{"compound": "low-density amorphous structure of InGaZnO4 at 4.75 grams per cubic centimetre", "system": "Ga atom (with a share of the trapped electrons; neighbours O at 1.89, 1.90 and 2.03 Å; nearest metal In at 2.71 Å; 2.91 Å from the defect) at an O vacancy holding one H (charge -1; as H on metal; the missing O was bonded to 2 Ga and 1 Zn; nearest metals Zn at 1.7 Å, Ga at 1.7 Å, Ga at 2.9 Å, Ga at 3.5 Å and In at 3.8 Å)", "method": "HSE06 ΔSCF on r2SCAN geometries", "remark": "not checked against measurements; a learned potential made the glass; metals trap two of the electrons, and in HSE06 such forms are almost never as stable as charge +1; without the cell's charged background, about 0.2 eV higher per unit of positive charge", "Ga 2p core-level shift (CLS) from the mean Ga binding energy in the pristine film [eV]": -0.70}